Compound  System  Method  Remark  Result
Si on Hf's site near the interface of Hf0.5Zr0.5O2/SiO2 on Si(001)  0.9 Å into the amorphous Hf0.5Zr0.5O2 from interface 2, the first interface of SiO2 with Hf0.5Zr0.5O2, at a site bonded to 6 O, Fermi level at the VBM of Si, against Si and hcp Hf  HSE06 hybrid DFT  one site in one model; not converged with the cell's size; a hybrid's energy for a metal is a doubtful reference; not checked against measurements  formation energy of the defect with charge q = 0 2.16 eV
interstitial-type Na defect near the boundary of non-crystalline Al2O3 on non-crystalline InGaZnO4  1.6 Å into the amorphous InGaZnO4 from interface 1, bonded to 4 O at charge +1, Fermi level at the VBM of amorphous InGaZnO4, against bcc Na  HSE06 hybrid DFT  one site in one model; a hybrid's energy for a metal is a doubtful reference; not checked against measurements  formation energy of the defect with charge q = +1 -4.05 eV
Mo_Al near the a-Al2O3/a-InGa3Zn2O8 interface  0.0 Å into the amorphous InGa3Zn2O8 from interface 1, at a site bonded to 5 O, Fermi level at the VBM of amorphous InGa3Zn2O8, against bcc Mo and fcc Al  r2SCAN meta-GGA  one site in one model; not checked against measurements  formation energy of the defect with charge q = +3 0.18 eV; formation energy of the defect with charge q = +2 0.81 eV; formation energy of the defect with charge q = +1 2.52 eV
O-site Cl dopant in amorphous InGaZnO (In/Ga/Zn = 5/1/3)  at an O site originally bonded to Zn at 2.10 Å, In at 2.10 Å, In at 2.12 Å, In at 2.33 Å, Fermi level at the conduction band minimum, against ½Cl2 and ½O2  HSE06 (relaxed in HSE06)  a learned potential made the glass; not checked against measurements; one site in one model; includes a lasting rearrangement of the glass  formation energy at charge +1 1.21 eV
SiH3SiHSiH3 adsorbed on Si-terminated C54-TiSi2(111) precovered with 1.7 C6H6 per nm²  1.82 nm² cell  rev-vdW-DF2  this method missed its lab check on clean surfaces; an adsorbate has partly split  E_form using SiH4 gas and H2 gas as references -0.82 eV
Al(acac)(CH3) adsorbed on Al/Cu-terminated θ-CuAl2(101)  acac: acetylacetonate  rev-vdW-DF2  this method missed its lab check  reaction energy to form it from solid aluminum and gaseous CH4, H2O and H2 2.78 eV
CCO adsorbed on Ir(100)  -  RPBE//rev-vdW-DF2  the same calculation in rev-vdW-DF2 missed its lab check  E_f [CH4(g)/H2O(g)/H2(g) reference] 3.05 eV
interstitial N defect in the near-interface region of model 2 of the SiO2/Si(001) stack  1.3 Å into the Si from interface 1, bonded to 3 Si at charge +1, bonded to 3 Si at charge -1, Fermi level at the VBM of Si, against N2 molecules  HISS  one site in one model; includes a wider rearrangement of the stack; the defect moves or rebonds away from this site; not checked against measurements  formation energy of the defect with charge q = 0 -0.13 eV; formation energy of the defect with charge q = -1 0.96 eV
O_i near the Al2SiO5/GaN(0001) interface  1.3 Å into the GaN from interface 2, the N face, (000-1), of GaN against Al2SiO5, bonded to 4 Ga at charge +2, bonded to 3 Ga at charge -2, Fermi level at the VBM of GaN, against O2 molecules  r2SCAN meta-GGA  one site in one model; not checked against measurements  formation energy of the defect with charge q = +1 -0.02 eV; formation energy of the defect with charge q = 0 0.65 eV
interstitial oxygen near the 4H-SiC(1-100)/SiO2 interface  0.1 Å into the amorphous SiO2 from interface 2, bonded to 3 Si at charge +2, bonded to 2 Si at charge -2, Fermi level at the VBM of 4H-SiC, against O2 molecules  HSE06 hybrid DFT  one site in one model; includes a wider rearrangement of the stack; the defect moves or rebonds away from this site; its depth differs with its charge; not checked against measurements  formation energy of the defect with charge q = +2 -3.30 eV
Pt(CH3)3Cp adsorbed on Pt(111)  -  r2SCAN+rVV10//rev-vdW-DF2  the same calculation in rev-vdW-DF2 missed its lab check  formation energy (against Pt(CH3)3Cp(g)) -1.66 eV; formation energy E_f with respect to solid platinum and gaseous CH4 and H2 8.60 eV
interstitial hydrogen close to the interface of amorphous Al2O3 with the (001) face of In2O3 in the bixbyite structure  2.6 Å into the bixbyite In2O3 from interface 2, bonded to 1 O at charge +1, bonded to 1 In at charge -1, Fermi level at the VBM of bixbyite In2O3, against H2 molecules  HISS  one site in one model; not checked against measurements  formation energy of the defect with charge q = +1 -3.37 eV; formation energy of the defect with charge q = 0 2.73 eV; formation energy of the defect with charge q = -1 5.39 eV
CC(O)CHC(CF2)O adsorbate on Al/Cu-terminated η2-CuAl(001) slab (axes b < c < a)  -  RPBE//rev-vdW-DF2  the same calculation in rev-vdW-DF2 missed its lab check  formation energy w.r.t. CH4(g) + H2O(g) + HF(g) + H2(g) 9.01 eV
atomic hydrogen adsorbed on ruthenium (10-15) with silicon preadsorbed at 5.9 atoms/nm²  1.35 nm² cell  rev-vdW-DF2  this method missed its lab check on clean surfaces  ΔE_form, H2(g) reference -0.61 eV; ΔE_ads relative to the clean surface (positive = weaker adsorption) 0.03 eV
SiI2CH3 adsorbed on Sc/Si-terminated ScSi(010) (axes c < a < b)  -  RPBE//rev-vdW-DF2  the same calculation in rev-vdW-DF2 missed its lab check; some starts fell apart, so it may be short-lived  formation energy w.r.t. CH4(g) + SiH4(g) + HI(g) + H2(g) -2.40 eV
Mo(PF3)5 on O-precovered Mo(110) (6.8 O/nm²)  1.75 nm² cell  RPBE//rev-vdW-DF2  the same calculation in rev-vdW-DF2 missed its lab check on clean surfaces; a bond is so stretched that an adsorbate may be little more than its pieces  reaction energy to form it from solid molybdenum and gaseous HF, PH3 and H2 -4.32 eV
CHC(O)CHCC on Rh(100)  -  rev-vdW-DF2  this method missed its lab check  E_f [CH4(g)/H2O(g)/H2(g) reference] 5.76 eV
N_O near the a-HfO2/a-InGa3Zn2O8 interface  1.1 Å into the amorphous HfO2 from interface 1, at a site bonded to 3 Hf, Fermi level at the VBM of amorphous InGa3Zn2O8, against N2 molecules and O2 molecules  HISS  one site in one model; not checked against measurements  formation energy of the defect with charge q = 0 5.47 eV; formation energy of the defect with charge q = -1 8.26 eV
CH2CHCH adsorbed on Ni-terminated δ-Ni2Si(100) (axes b < a < c) precovered with 5.7 SiCl per nm²  1.05 nm² cell  RPBE//rev-vdW-DF2  the same calculation in rev-vdW-DF2 missed its lab check on clean surfaces; the layer rearranges into a higher form than its reference, and a lower one may exist  E_form using CH4 gas and H2 gas as references 4.31 eV; ΔE_ads relative to the clean surface (positive = weaker adsorption) 0.46 eV
Ge on Si's site near the interface of pseudomorphic Si0.5Ge0.5 on Si(001)  7.5 Å into the Si from interface 1, at a site bonded to 4 Si, Fermi level at the VBM of Si0.5Ge0.5, against Ge and Si  r2SCAN meta-GGA  one site in one model; not checked against measurements  formation energy of the defect with charge q = 0 0.03 eV
one added water molecule, intact or split into two hydroxyls, in amorphous In-Ga oxide (In:Ga = 3:1)  mean over sites beside voids, Fermi level at the conduction band minimum, against water vapour  HSE06 (relaxed in HSE06)  a learned potential made the glass; not checked against measurements, and a related check on crystals missed; without dispersion  E_f for the molecularly incorporated configuration, charge 0 -0.22 eV
atomic Al adsorbed on Al/Ru-terminated RuAl(110)  -  RPBE//rev-vdW-DF2  the same calculation in rev-vdW-DF2 missed its lab check  E_form relative to bulk Al -0.63 eV
interstitial O in the HfO2/Si(001) interface region  0.6 Å into the Si from interface 2, the lower (001) face of Si against HfO2, bonded to 2 Si at charge 0, bonded to 1 Hf + 1 Si at charge -2, Fermi level at the VBM of Si, against O2 molecules  HSE06 hybrid DFT  one site in one model; its rebonding leaves an atom further out short of a bond; its depth differs with its charge; not checked against measurements  formation energy of the defect with charge q = -2 -0.99 eV
COH on Al-terminated ZrAl3(110) with the ZrAl₃-type (D0₂₃) structure  -  rev-vdW-DF2  this method missed its lab check  E_f [CH4(g)/H2O(g)/H2(g) reference] 2.32 eV
oxygen vacancy in amorphous gallium–tin–zinc oxide (Ga:Sn:Zn atomic ratio 1:2:4)  mean over sites, Fermi level at the conduction band minimum, against ½O2  HISS  a learned potential made the glass; not checked against measurements  formation energy at charge +2 4.33 eV
SiH3SiH2SiH2 adsorbed on Si-terminated NiSi2(111) precovered with 15.6 Ni per nm²  1.15 nm² cell  rev-vdW-DF2  this method missed its lab check on clean surfaces; an adsorbate has partly split; an adsorbed state may be short-lived  E_form using SiH4 gas and H2 gas as references -3.71 eV
self-trapped holes (a peroxide at charge +2) in amorphous Ga-Zn oxide (Ga:Zn = 1:1)  on atoms within a few Å of an O site at the top of the valence band, originally bonded to Ga at 1.99 Å, Zn at 2.00 Å, Zn at 2.04 Å, Ga at 2.05 Å, Fermi level at the conduction band minimum, against the perfect film  HSE06 hybrid DFT  a learned potential made the glass; not checked against measurements, and a related check on crystals missed; one site in one model  formation energy at charge +2 4.00 eV
N_O in amorphous In-Ga oxide (In:Ga = 1:5)  at an O site originally bonded to Ga at 1.86 Å, Ga at 1.89 Å, In at 2.08 Å, Fermi level at the conduction band minimum, against ½N2 and ½O2  HSE06 hybrid DFT  a learned potential made the glass; not checked against measurements, and a related check on crystals missed; one site in one model; includes a lasting rearrangement of the glass  formation energy at charge +1 6.75 eV
H interstitial near Si3N4 on both polar faces of GaN  2.7 Å into the amorphous Si3N4 from interface 1, the Ga face, (0001), of GaN against Si3N4, bonded to 1 N at charge +2, bonded to 1 Si at charge -1, Fermi level at the VBM of GaN, against H2 molecules  HISS  one site in one model; its depth differs with its charge; not checked against measurements  formation energy of the defect with charge q = -1 3.59 eV
O interstitial in 2:1:2 (In:Ga:Zn) amorphous In-Ga-Zn oxide  at a site where it rests at charge 0 as a peroxide ion, with O bonded to Zn at 2.10 Å, In at 2.20 Å, In at 2.23 Å, and O bonded to In at 2.30 Å, In at 2.41 Å, In at 2.44 Å, Fermi level at the conduction band minimum, against ½O2  HSE06 hybrid DFT  a learned potential made the glass; not checked against measurements, and a related check on crystals missed; one site in one model  formation energy at charge 0 1.00 eV; formation energy at charge -2 -0.83 eV
interstitial O near the interface of amorphous SiO2 on amorphous InGaZnO4 (model 2)  1.9 Å into the amorphous SiO2 from interface 2, bonded to 1 O at charge +1, bonded to 1 In + 1 Si at charge -2, Fermi level at the VBM of amorphous InGaZnO4, against O2 molecules  HSE06 hybrid DFT  one site in one model; includes a wider rearrangement of the stack; the defect moves or rebonds away from this site; not converged with the cell's size; not checked against measurements  formation energy of the defect with charge q = -1 3.49 eV; formation energy of the defect with charge q = -2 4.62 eV
interstitial H near the interface of SiO2 on the polar faces of Al0.25Ga0.75N  4.8 Å into the Al0.25Ga0.75N from interface 2, the N face, (000-1), of Al0.25Ga0.75N against SiO2, bonded to 1 N at charge +1, bonded to 3 Al at charge -1, Fermi level at the VBM of Al0.25Ga0.75N, against H2 molecules  HISS  one site in one model; not checked against measurements  formation energy of the defect with charge q = +1 -1.33 eV; formation energy of the defect with charge q = 0 3.02 eV; formation energy of the defect with charge q = -1 5.05 eV